Relaxed structures from a DFT study of PH3 adsorbed on bare Ru(10-10)

They can include metastable forms and reference structures, such as a clean host or a free molecule. Learned potentials proposed many of the starting structures, and made any amorphous part.

A slab (H3PRu64), relaxed in r2SCAN+rVV10 with the first 32 atoms held:
68
Lattice="10.788 0 0 -5.394 8.5036 0 0 0 25" pbc="T T F"
Ru 0 1.063 5
Ru 2.697 1.063 5
Ru 5.394 1.063 5
Ru 8.091 1.063 5
Ru -2.697 5.315 5
Ru 0 5.315 5
Ru 2.697 5.315 5
Ru 5.394 5.315 5
Ru -1.349 3.189 5.779
Ru 1.349 3.189 5.779
Ru 4.045 3.189 5.779
Ru 6.743 3.189 5.779
Ru -4.045 7.441 5.779
Ru -1.349 7.441 5.779
Ru 1.349 7.441 5.779
Ru 4.045 7.441 5.779
Ru 1.349 1.063 7.336
Ru 4.045 1.063 7.336
Ru 6.743 1.063 7.336
Ru 9.44 1.063 7.336
Ru -1.349 5.315 7.336
Ru 1.349 5.315 7.336
Ru 4.045 5.315 7.336
Ru 6.743 5.315 7.336
Ru 0 3.189 8.114
Ru 2.697 3.189 8.114
Ru 5.394 3.189 8.114
Ru 8.091 3.189 8.114
Ru -2.697 7.441 8.114
Ru 0 7.441 8.114
Ru 2.697 7.441 8.114
Ru 5.394 7.441 8.114
Ru 8.092 1.044 9.707
Ru 0.004 1.054 9.706
Ru 2.699 1.068 9.706
Ru 5.394 1.063 9.706
Ru -2.695 5.31 9.705
Ru 0 5.316 9.705
Ru 2.698 5.334 9.707
Ru 5.398 5.324 9.706
Ru -4.02 7.441 10.442
Ru 1.328 7.441 10.45
Ru -1.348 3.182 10.471
Ru 1.351 3.19 10.47
Ru 4.046 3.196 10.471
Ru 6.745 3.188 10.47
Ru -1.356 7.441 10.46
Ru 4.055 7.441 10.467
Ru 1.35 1.051 12.014
Ru 4.048 1.059 12.012
Ru 6.743 1.056 12.011
Ru 9.436 1.07 12.017
Ru -1.346 5.319 12.012
Ru 1.35 5.322 12.011
Ru 4.042 5.308 12.017
Ru 6.744 5.328 12.014
Ru 0.004 3.182 12.675
Ru 2.697 3.191 12.677
Ru 5.398 3.196 12.675
Ru 8.091 3.187 12.677
Ru -2.664 7.441 12.693
Ru -0.016 7.44 12.726
Ru 5.391 7.441 12.725
Ru 2.71 7.441 12.825
H 1.372 7.45 13.942
P 4.149 7.441 14.64
H 9.492 0.017 15.551
H 4.098 6.361 15.551

A slab (H3PRu64), relaxed in r2SCAN+rVV10 with the first 32 atoms held:
68
Lattice="10.788 0 0 -5.394 8.5036 0 0 0 25" pbc="T T F"
Ru 0 1.063 5
Ru 2.697 1.063 5
Ru 5.394 1.063 5
Ru 8.091 1.063 5
Ru -2.697 5.315 5
Ru 0 5.315 5
Ru 2.697 5.315 5
Ru 5.394 5.315 5
Ru -1.349 3.189 5.779
Ru 1.349 3.189 5.779
Ru 4.045 3.189 5.779
Ru 6.743 3.189 5.779
Ru -4.045 7.441 5.779
Ru -1.349 7.441 5.779
Ru 1.349 7.441 5.779
Ru 4.045 7.441 5.779
Ru 1.349 1.063 7.336
Ru 4.045 1.063 7.336
Ru 6.743 1.063 7.336
Ru 9.44 1.063 7.336
Ru -1.349 5.315 7.336
Ru 1.349 5.315 7.336
Ru 4.045 5.315 7.336
Ru 6.743 5.315 7.336
Ru 0 3.189 8.114
Ru 2.697 3.189 8.114
Ru 5.394 3.189 8.114
Ru 8.091 3.189 8.114
Ru -2.697 7.441 8.114
Ru 0 7.441 8.114
Ru 2.697 7.441 8.114
Ru 5.394 7.441 8.114
Ru 8.092 1.044 9.707
Ru 0.003 1.054 9.706
Ru 2.698 1.068 9.706
Ru 5.394 1.062 9.706
Ru -2.696 5.31 9.706
Ru 0 5.316 9.706
Ru 2.698 5.334 9.707
Ru 5.397 5.324 9.706
Ru -4.02 7.441 10.442
Ru 1.327 7.441 10.45
Ru -1.348 3.182 10.471
Ru 1.35 3.19 10.47
Ru 4.046 3.196 10.471
Ru 6.744 3.188 10.47
Ru -1.356 7.441 10.46
Ru 4.055 7.441 10.467
Ru 1.349 1.05 12.014
Ru 4.048 1.059 12.012
Ru 6.743 1.056 12.011
Ru 9.435 1.07 12.017
Ru -1.346 5.319 12.012
Ru 1.348 5.322 12.011
Ru 4.041 5.308 12.017
Ru 6.743 5.328 12.014
Ru 0.003 3.182 12.675
Ru 2.697 3.191 12.677
Ru 5.397 3.197 12.675
Ru 8.09 3.187 12.677
Ru -2.665 7.441 12.692
Ru -0.016 7.441 12.726
Ru 5.39 7.441 12.726
Ru 2.709 7.441 12.824
H 1.371 7.429 13.942
P 4.146 7.444 14.64
H 9.486 0.022 15.549
H 4.091 6.365 15.552

A slab (H3PRu64), relaxed in r2SCAN+rVV10 with the first 32 atoms held:
68
Lattice="10.788 0 0 -5.394 8.5036 0 0 0 25" pbc="T T F"
Ru 0 1.063 5
Ru 2.697 1.063 5
Ru 5.394 1.063 5
Ru 8.091 1.063 5
Ru -2.697 5.315 5
Ru 0 5.315 5
Ru 2.697 5.315 5
Ru 5.394 5.315 5
Ru -1.349 3.189 5.779
Ru 1.349 3.189 5.779
Ru 4.045 3.189 5.779
Ru 6.743 3.189 5.779
Ru -4.045 7.441 5.779
Ru -1.349 7.441 5.779
Ru 1.349 7.441 5.779
Ru 4.045 7.441 5.779
Ru 1.349 1.063 7.336
Ru 4.045 1.063 7.336
Ru 6.743 1.063 7.336
Ru 9.44 1.063 7.336
Ru -1.349 5.315 7.336
Ru 1.349 5.315 7.336
Ru 4.045 5.315 7.336
Ru 6.743 5.315 7.336
Ru 0 3.189 8.114
Ru 2.697 3.189 8.114
Ru 5.394 3.189 8.114
Ru 8.091 3.189 8.114
Ru -2.697 7.441 8.114
Ru 0 7.441 8.114
Ru 2.697 7.441 8.114
Ru 5.394 7.441 8.114
Ru 0.001 1.071 9.7
Ru 2.7 1.065 9.704
Ru 5.392 1.065 9.704
Ru 8.09 1.071 9.7
Ru -2.702 5.302 9.699
Ru 0.005 5.302 9.699
Ru 2.692 5.311 9.71
Ru 5.399 5.311 9.71
Ru -1.349 3.197 10.439
Ru 4.045 3.188 10.445
Ru 1.356 3.188 10.48
Ru 6.735 3.188 10.48
Ru -4.046 7.444 10.469
Ru -1.348 7.438 10.478
Ru 1.349 7.444 10.469
Ru 4.046 7.447 10.469
Ru 1.365 1.043 12.005
Ru 6.726 1.043 12.005
Ru 4.046 1.065 12.013
Ru 9.44 1.084 12.002
Ru -1.348 5.325 12
Ru 1.372 5.319 12.008
Ru 4.045 5.301 12.011
Ru 6.719 5.319 12.008
Ru 2.708 3.19 12.722
Ru 5.383 3.19 12.722
Ru -2.717 7.446 12.693
Ru 0.021 7.446 12.693
Ru 2.706 7.447 12.676
Ru 5.385 7.447 12.676
Ru 0.04 3.14 12.806
Ru 8.051 3.14 12.806
H 1.349 2.808 13.926
H 6.742 2.807 13.926
P -1.348 4.432 14.078
H -1.348 5.008 15.376

A slab (H3PRu64), relaxed in r2SCAN+rVV10 with the first 32 atoms held:
68
Lattice="10.788 0 0 -5.394 8.5036 0 0 0 25" pbc="T T F"
Ru 0 1.063 5
Ru 2.697 1.063 5
Ru 5.394 1.063 5
Ru 8.091 1.063 5
Ru -2.697 5.315 5
Ru 0 5.315 5
Ru 2.697 5.315 5
Ru 5.394 5.315 5
Ru -1.349 3.189 5.779
Ru 1.349 3.189 5.779
Ru 4.045 3.189 5.779
Ru 6.743 3.189 5.779
Ru -4.045 7.441 5.779
Ru -1.349 7.441 5.779
Ru 1.349 7.441 5.779
Ru 4.045 7.441 5.779
Ru 1.349 1.063 7.336
Ru 4.045 1.063 7.336
Ru 6.743 1.063 7.336
Ru 9.44 1.063 7.336
Ru -1.349 5.315 7.336
Ru 1.349 5.315 7.336
Ru 4.045 5.315 7.336
Ru 6.743 5.315 7.336
Ru 0 3.189 8.114
Ru 2.697 3.189 8.114
Ru 5.394 3.189 8.114
Ru 8.091 3.189 8.114
Ru -2.697 7.441 8.114
Ru 0 7.441 8.114
Ru 2.697 7.441 8.114
Ru 5.394 7.441 8.114
Ru 2.696 1.044 9.707
Ru -0.003 1.054 9.706
Ru 5.394 1.062 9.706
Ru 8.09 1.068 9.705
Ru -2.698 5.334 9.707
Ru 0 5.316 9.706
Ru 2.696 5.31 9.705
Ru 5.391 5.324 9.706
Ru 4.02 7.441 10.441
Ru -1.35 3.189 10.47
Ru 1.348 3.182 10.471
Ru 4.044 3.189 10.47
Ru 6.743 3.196 10.471
Ru -4.055 7.441 10.467
Ru -1.327 7.441 10.45
Ru 1.356 7.441 10.46
Ru 9.439 1.05 12.014
Ru 1.353 1.07 12.017
Ru 4.046 1.057 12.011
Ru 6.74 1.059 12.012
Ru -1.349 5.321 12.011
Ru 1.346 5.319 12.012
Ru 4.045 5.328 12.014
Ru 6.747 5.308 12.016
Ru -0.003 3.181 12.675
Ru 2.698 3.187 12.677
Ru 5.391 3.196 12.675
Ru 8.092 3.191 12.677
Ru 0.017 7.44 12.725
Ru 2.665 7.441 12.692
Ru 5.399 7.441 12.726
Ru -2.709 7.441 12.825
H -1.372 7.452 13.941
P -4.145 7.436 14.64
H 6.692 6.353 15.548
H 1.299 0.01 15.554

A slab (H3PRu64), relaxed in r2SCAN+rVV10 with the first 32 atoms held:
68
Lattice="10.788 0 0 -5.394 8.5036 0 0 0 25" pbc="T T F"
Ru 0 1.063 5
Ru 2.697 1.063 5
Ru 5.394 1.063 5
Ru 8.091 1.063 5
Ru -2.697 5.315 5
Ru 0 5.315 5
Ru 2.697 5.315 5
Ru 5.394 5.315 5
Ru -1.349 3.189 5.779
Ru 1.349 3.189 5.779
Ru 4.045 3.189 5.779
Ru 6.743 3.189 5.779
Ru -4.045 7.441 5.779
Ru -1.349 7.441 5.779
Ru 1.349 7.441 5.779
Ru 4.045 7.441 5.779
Ru 1.349 1.063 7.336
Ru 4.045 1.063 7.336
Ru 6.743 1.063 7.336
Ru 9.44 1.063 7.336
Ru -1.349 5.315 7.336
Ru 1.349 5.315 7.336
Ru 4.045 5.315 7.336
Ru 6.743 5.315 7.336
Ru 0 3.189 8.114
Ru 2.697 3.189 8.114
Ru 5.394 3.189 8.114
Ru 8.091 3.189 8.114
Ru -2.697 7.441 8.114
Ru 0 7.441 8.114
Ru 2.697 7.441 8.114
Ru 5.394 7.441 8.114
Ru 0 1.051 9.704
Ru 2.697 1.067 9.708
Ru 5.394 1.06 9.705
Ru 8.091 1.067 9.707
Ru -2.697 5.311 9.708
Ru 0 5.319 9.704
Ru 2.696 5.311 9.708
Ru 5.394 5.328 9.704
Ru -1.344 3.188 10.469
Ru 1.345 3.188 10.469
Ru 4.05 3.19 10.469
Ru 6.739 3.189 10.469
Ru -4.026 7.441 10.456
Ru -1.355 7.441 10.479
Ru 1.354 7.441 10.481
Ru 4.026 7.44 10.457
Ru 1.352 1.067 12.016
Ru 4.048 1.065 12.019
Ru 6.739 1.065 12.019
Ru 9.438 1.067 12.016
Ru -1.346 5.314 12.018
Ru 1.345 5.314 12.019
Ru 4.044 5.311 12.016
Ru 6.746 5.311 12.016
Ru 0.001 3.186 12.684
Ru 2.698 3.191 12.685
Ru 5.395 3.193 12.685
Ru 8.093 3.189 12.685
Ru -2.689 7.441 12.69
Ru -0.004 7.442 12.69
Ru 2.686 7.441 12.688
Ru 5.39 7.442 12.726
P 5.314 7.427 14.995
H 0.181 0.114 15.712
H 6.174 6.569 15.723
H 4.116 7.072 15.663

A slab (H3PRu64), relaxed in rev-vdW-DF2 with the first 32 atoms held:
68
Lattice="10.8452 0 0 -5.4226 8.5487 0 0 0 25.1325" pbc="T T F"
Ru 0 1.069 5.027
Ru 2.711 1.069 5.027
Ru 5.423 1.069 5.027
Ru 8.134 1.069 5.027
Ru -2.711 5.343 5.027
Ru 0 5.343 5.027
Ru 2.711 5.343 5.027
Ru 5.423 5.343 5.027
Ru -1.356 3.206 5.81
Ru 1.356 3.206 5.81
Ru 4.066 3.206 5.81
Ru 6.779 3.206 5.81
Ru -4.066 7.48 5.81
Ru -1.356 7.48 5.81
Ru 1.356 7.48 5.81
Ru 4.066 7.48 5.81
Ru 1.356 1.069 7.375
Ru 4.066 1.069 7.375
Ru 6.779 1.069 7.375
Ru 9.49 1.069 7.375
Ru -1.356 5.343 7.375
Ru 1.356 5.343 7.375
Ru 4.066 5.343 7.375
Ru 6.779 5.343 7.375
Ru 0 3.206 8.157
Ru 2.711 3.206 8.157
Ru 5.423 3.206 8.157
Ru 8.134 3.206 8.157
Ru -2.711 7.48 8.157
Ru 0 7.48 8.157
Ru 2.711 7.48 8.157
Ru 5.423 7.48 8.157
Ru 0 1.058 9.751
Ru 2.711 1.072 9.754
Ru 5.423 1.065 9.751
Ru 8.133 1.072 9.754
Ru -2.712 5.34 9.754
Ru 0 5.346 9.751
Ru 2.711 5.34 9.754
Ru 5.422 5.354 9.751
Ru -1.352 3.205 10.519
Ru 1.353 3.206 10.518
Ru 4.071 3.207 10.519
Ru 6.775 3.206 10.518
Ru -4.049 7.48 10.509
Ru -1.364 7.48 10.528
Ru 1.362 7.48 10.532
Ru 4.049 7.48 10.511
Ru 1.359 1.073 12.074
Ru 4.069 1.071 12.077
Ru 6.774 1.072 12.078
Ru 9.488 1.074 12.075
Ru -1.354 5.341 12.077
Ru 1.351 5.34 12.078
Ru 4.065 5.339 12.075
Ru 6.782 5.34 12.074
Ru 0.001 3.203 12.752
Ru 2.713 3.207 12.752
Ru 5.423 3.209 12.751
Ru 8.136 3.205 12.752
Ru -2.702 7.48 12.756
Ru -0.006 7.48 12.754
Ru 2.697 7.48 12.753
Ru 5.417 7.481 12.787
P 5.271 7.487 15.075
H 3.993 7.511 15.709
H 0.434 0.005 15.815
H 5.817 6.401 15.818

A slab (H3PRu64), relaxed in vdW-DF2 with the first 32 atoms held:
68
Lattice="11.1785 0 0 -5.5893 8.8114 0 0 0 25.905" pbc="T T F"
Ru 0 1.101 5.181
Ru 2.795 1.101 5.181
Ru 5.589 1.101 5.181
Ru 8.384 1.101 5.181
Ru -2.795 5.507 5.181
Ru 0 5.507 5.181
Ru 2.795 5.507 5.181
Ru 5.589 5.507 5.181
Ru -1.398 3.304 5.988
Ru 1.398 3.304 5.988
Ru 4.191 3.304 5.988
Ru 6.987 3.304 5.988
Ru -4.191 7.71 5.988
Ru -1.398 7.71 5.988
Ru 1.398 7.71 5.988
Ru 4.191 7.71 5.988
Ru 1.398 1.101 7.602
Ru 4.191 1.101 7.602
Ru 6.987 1.101 7.602
Ru 9.782 1.101 7.602
Ru -1.398 5.507 7.602
Ru 1.398 5.507 7.602
Ru 4.191 5.507 7.602
Ru 6.987 5.507 7.602
Ru 0 3.304 8.408
Ru 2.795 3.304 8.408
Ru 5.589 3.304 8.408
Ru 8.384 3.304 8.408
Ru -2.795 7.71 8.408
Ru 0 7.71 8.408
Ru 2.795 7.71 8.408
Ru 5.589 7.71 8.408
Ru 0 1.089 10.053
Ru 2.793 1.105 10.055
Ru 5.589 1.098 10.051
Ru 8.385 1.105 10.055
Ru -2.796 5.504 10.055
Ru 0 5.511 10.051
Ru 2.795 5.504 10.055
Ru 5.589 5.521 10.053
Ru -1.393 3.303 10.84
Ru 1.394 3.304 10.84
Ru 4.196 3.306 10.839
Ru 6.983 3.305 10.839
Ru -4.178 7.71 10.836
Ru -1.407 7.71 10.849
Ru 4.176 7.71 10.836
Ru 1.406 7.71 10.851
Ru 1.401 1.104 12.455
Ru 4.196 1.106 12.458
Ru 6.982 1.107 12.458
Ru 9.78 1.103 12.456
Ru -1.393 5.504 12.457
Ru 1.393 5.504 12.457
Ru 4.189 5.505 12.456
Ru 6.992 5.504 12.454
Ru 0 3.301 13.142
Ru 2.795 3.306 13.141
Ru 5.59 3.309 13.142
Ru 8.385 3.304 13.141
Ru -2.776 7.711 13.142
Ru -0.002 7.711 13.142
Ru 2.773 7.712 13.14
Ru 5.588 7.709 13.209
P 5.582 7.692 15.571
H 0.215 0.092 16.271
H 6.516 6.889 16.272
H 4.423 7.278 16.275

A slab (H3PRu64), relaxed in RPBE with the first 32 atoms held:
68
Lattice="10.939 0 0 -5.4695 8.6226 0 0 0 25.35" pbc="T T F"
Ru 0 1.078 5.07
Ru 2.735 1.078 5.07
Ru 5.47 1.078 5.07
Ru 8.204 1.078 5.07
Ru -2.735 5.389 5.07
Ru 0 5.389 5.07
Ru 2.735 5.389 5.07
Ru 5.47 5.389 5.07
Ru -1.368 3.234 5.86
Ru 1.368 3.234 5.86
Ru 4.102 3.234 5.86
Ru 6.837 3.234 5.86
Ru -4.102 7.545 5.86
Ru -1.368 7.545 5.86
Ru 1.368 7.545 5.86
Ru 4.102 7.545 5.86
Ru 1.368 1.078 7.439
Ru 4.102 1.078 7.439
Ru 6.837 1.078 7.439
Ru 9.572 1.078 7.439
Ru -1.368 5.389 7.439
Ru 1.368 5.389 7.439
Ru 4.102 5.389 7.439
Ru 6.837 5.389 7.439
Ru 0 3.234 8.228
Ru 2.735 3.234 8.228
Ru 5.47 3.234 8.228
Ru 8.204 3.234 8.228
Ru -2.735 7.545 8.228
Ru 0 7.545 8.228
Ru 2.735 7.545 8.228
Ru 5.47 7.545 8.228
Ru 0 1.065 9.837
Ru 2.734 1.081 9.84
Ru 5.469 1.075 9.836
Ru 8.205 1.081 9.84
Ru -2.736 5.387 9.84
Ru 0 5.393 9.836
Ru 2.735 5.386 9.84
Ru 5.469 5.403 9.837
Ru -1.363 3.232 10.612
Ru 1.364 3.233 10.611
Ru 4.106 3.235 10.612
Ru 6.833 3.234 10.611
Ru -4.085 7.545 10.605
Ru -1.375 7.545 10.621
Ru 1.374 7.545 10.623
Ru 4.084 7.545 10.605
Ru 1.371 1.08 12.18
Ru 4.105 1.08 12.182
Ru 6.833 1.08 12.182
Ru 9.571 1.079 12.182
Ru -1.364 5.388 12.182
Ru 1.364 5.388 12.182
Ru 4.101 5.388 12.182
Ru 6.841 5.387 12.18
Ru 0.001 3.232 12.854
Ru 2.736 3.235 12.854
Ru 5.47 3.236 12.855
Ru 8.206 3.232 12.854
Ru -2.723 7.545 12.862
Ru -0.004 7.545 12.859
Ru 2.72 7.545 12.86
Ru 5.466 7.545 12.92
P 5.431 7.543 15.228
H 0.361 0.085 15.947
H 4.213 7.321 15.938
H 6.214 6.601 15.958

A slab (H3PRu64), relaxed in rev-vdW-DF2 with the first 32 atoms held:
68
Lattice="10.8452 0 0 -5.4226 8.5487 0 0 0 25.1325" pbc="T T F"
Ru 0 1.069 5.027
Ru 2.711 1.069 5.027
Ru 5.423 1.069 5.027
Ru 8.134 1.069 5.027
Ru -2.711 5.343 5.027
Ru 0 5.343 5.027
Ru 2.711 5.343 5.027
Ru 5.423 5.343 5.027
Ru -1.356 3.206 5.81
Ru 1.356 3.206 5.81
Ru 4.066 3.206 5.81
Ru 6.779 3.206 5.81
Ru -4.066 7.48 5.81
Ru -1.356 7.48 5.81
Ru 1.356 7.48 5.81
Ru 4.066 7.48 5.81
Ru 1.356 1.069 7.375
Ru 4.066 1.069 7.375
Ru 6.779 1.069 7.375
Ru 9.49 1.069 7.375
Ru -1.356 5.343 7.375
Ru 1.356 5.343 7.375
Ru 4.066 5.343 7.375
Ru 6.779 5.343 7.375
Ru 0 3.206 8.157
Ru 2.711 3.206 8.157
Ru 5.423 3.206 8.157
Ru 8.134 3.206 8.157
Ru -2.711 7.48 8.157
Ru 0 7.48 8.157
Ru 2.711 7.48 8.157
Ru 5.423 7.48 8.157
Ru 2.713 1.068 9.746
Ru 5.423 1.072 9.749
Ru 8.134 1.069 9.744
Ru -0.012 5.346 9.725
Ru 2.713 5.347 9.745
Ru 5.433 5.34 9.725
Ru -0.003 1.066 9.751
Ru -2.711 5.34 9.756
Ru -1.347 3.203 10.507
Ru 1.346 3.216 10.525
Ru 4.067 3.216 10.519
Ru 6.781 3.201 10.529
Ru -4.064 7.479 10.519
Ru -1.364 7.483 10.512
Ru 1.346 7.472 10.536
Ru 4.083 7.468 10.517
Ru 1.366 1.083 12.066
Ru 4.05 1.086 12.064
Ru 6.79 1.066 12.071
Ru 9.482 1.057 12.064
Ru -1.359 5.346 12.07
Ru 1.275 5.336 12.077
Ru 4.142 5.349 12.07
Ru 6.779 5.358 12.082
Ru -2.71 7.481 12.746
Ru -0.032 3.175 12.76
Ru 2.706 3.197 12.788
Ru 5.458 3.155 12.786
Ru 8.138 3.198 12.77
Ru -0.033 7.498 12.782
Ru 2.701 7.465 12.812
Ru 5.455 7.525 12.763
H 6.791 4.068 13.711
H 1.364 8.399 13.692
P 2.721 5.319 13.917
H 2.709 5.313 15.347

A slab (H3PRu64), relaxed in vdW-DF2 with the first 32 atoms held:
68
Lattice="11.1785 0 0 -5.5893 8.8114 0 0 0 25.905" pbc="T T F"
Ru 0 1.101 5.181
Ru 2.795 1.101 5.181
Ru 5.589 1.101 5.181
Ru 8.384 1.101 5.181
Ru -2.795 5.507 5.181
Ru 0 5.507 5.181
Ru 2.795 5.507 5.181
Ru 5.589 5.507 5.181
Ru -1.398 3.304 5.988
Ru 1.398 3.304 5.988
Ru 4.191 3.304 5.988
Ru 6.987 3.304 5.988
Ru -4.191 7.71 5.988
Ru -1.398 7.71 5.988
Ru 1.398 7.71 5.988
Ru 4.191 7.71 5.988
Ru 1.398 1.101 7.602
Ru 4.191 1.101 7.602
Ru 6.987 1.101 7.602
Ru 9.782 1.101 7.602
Ru -1.398 5.507 7.602
Ru 1.398 5.507 7.602
Ru 4.191 5.507 7.602
Ru 6.987 5.507 7.602
Ru 0 3.304 8.408
Ru 2.795 3.304 8.408
Ru 5.589 3.304 8.408
Ru 8.384 3.304 8.408
Ru -2.795 7.71 8.408
Ru 0 7.71 8.408
Ru 2.795 7.71 8.408
Ru 5.589 7.71 8.408
Ru 2.794 1.104 10.047
Ru 8.385 1.101 10.047
Ru -0.012 5.515 10.023
Ru 2.793 5.515 10.044
Ru 5.6 5.5 10.021
Ru -0.002 1.099 10.053
Ru 5.588 1.105 10.052
Ru -2.795 5.499 10.059
Ru -1.381 3.302 10.821
Ru 4.186 3.321 10.833
Ru -4.189 7.713 10.839
Ru -1.411 7.715 10.828
Ru 4.213 7.693 10.837
Ru 1.385 3.32 10.852
Ru 6.988 3.3 10.86
Ru 1.387 7.694 10.868
Ru 1.415 1.12 12.446
Ru 4.179 1.125 12.444
Ru 7.01 1.095 12.429
Ru 9.755 1.083 12.445
Ru -1.398 5.505 12.448
Ru 6.984 5.524 12.445
Ru 1.3 5.498 12.468
Ru 4.291 5.51 12.462
Ru -2.795 7.702 13.133
Ru -0.043 3.253 13.15
Ru 2.789 3.288 13.182
Ru 5.649 3.253 13.199
Ru 8.372 3.324 13.176
Ru 2.77 7.686 13.226
Ru -0.032 7.756 13.187
Ru 5.631 7.767 13.153
P 2.812 5.454 14.321
H 1.406 8.29 14.277
H 7.013 3.28 14.421
H 2.791 5.465 15.745

A slab (H3PRu64), relaxed in RPBE with the first 32 atoms held:
68
Lattice="10.939 0 0 -5.4695 8.6226 0 0 0 25.35" pbc="T T F"
Ru 0 1.078 5.07
Ru 2.735 1.078 5.07
Ru 5.47 1.078 5.07
Ru 8.204 1.078 5.07
Ru -2.735 5.389 5.07
Ru 0 5.389 5.07
Ru 2.735 5.389 5.07
Ru 5.47 5.389 5.07
Ru -1.368 3.234 5.86
Ru 1.368 3.234 5.86
Ru 4.102 3.234 5.86
Ru 6.837 3.234 5.86
Ru -4.102 7.545 5.86
Ru -1.368 7.545 5.86
Ru 1.368 7.545 5.86
Ru 4.102 7.545 5.86
Ru 1.368 1.078 7.439
Ru 4.102 1.078 7.439
Ru 6.837 1.078 7.439
Ru 9.572 1.078 7.439
Ru -1.368 5.389 7.439
Ru 1.368 5.389 7.439
Ru 4.102 5.389 7.439
Ru 6.837 5.389 7.439
Ru 0 3.234 8.228
Ru 2.735 3.234 8.228
Ru 5.47 3.234 8.228
Ru 8.204 3.234 8.228
Ru -2.735 7.545 8.228
Ru 0 7.545 8.228
Ru 2.735 7.545 8.228
Ru 5.47 7.545 8.228
Ru -0.003 1.076 9.837
Ru 2.737 1.078 9.832
Ru 5.47 1.082 9.834
Ru 8.205 1.078 9.829
Ru -2.734 5.386 9.843
Ru -0.014 5.393 9.809
Ru 2.737 5.394 9.829
Ru 5.481 5.386 9.809
Ru -1.358 3.229 10.598
Ru 1.357 3.246 10.618
Ru 4.103 3.245 10.611
Ru 6.841 3.227 10.623
Ru -4.099 7.543 10.613
Ru -1.377 7.549 10.604
Ru 1.356 7.535 10.629
Ru 4.12 7.531 10.609
Ru 1.38 1.094 12.17
Ru 4.083 1.099 12.169
Ru 6.851 1.072 12.178
Ru 9.562 1.065 12.168
Ru -1.37 5.393 12.173
Ru 1.282 5.381 12.186
Ru 4.18 5.396 12.181
Ru 6.838 5.403 12.188
Ru -2.734 7.546 12.85
Ru -0.033 3.2 12.864
Ru 2.727 3.229 12.899
Ru 5.513 3.181 12.895
Ru 8.205 3.226 12.876
Ru 2.719 7.525 12.923
Ru -0.032 7.566 12.889
Ru 5.505 7.592 12.868
H 6.852 4.083 13.818
H 1.376 8.473 13.785
P 2.741 5.365 14.022
H 2.728 5.356 15.454
